With HSE06 on r2SCAN geometries, we obtain for a Zn atom (bonded to 4 O; 2.87 Å from the defect) at interstitial H (charge -1; as H on metal; nearest metals Ga at 1.6 Å, Zn at 2.9 Å, Ga at 3.2 Å, In at 3.2 Å and Ga at 3.3 Å) in InGaZnO4 (amorphous) (remark: such values missed their lab check; a learned potential made the glass; usually not the lowest form at this charge) a nuclear quadrupole coupling constant C_Q of ⁶⁷Zn of 14.4 MHz.